r²SCAN predicts that CaRh2Cu4 (I4/mmm) has a K0 of 139 GPa.
r²SCAN gives NiCu₃ (No. 44) a K0 of 179 GPa.
r²SCAN predicts that MgCoSb (No. 129) has a K0 of 80 GPa.
r²SCAN predicts that Ba2CaAl2Ge2 (Immm) has a K0 of 36 GPa.